First-principles data

(021)-oriented orthorhombic Cs2Te3 surface [Cmc21, orthorhombic] by r2SCAN+rVV10 → surface energy per unit area 0.26 J/m²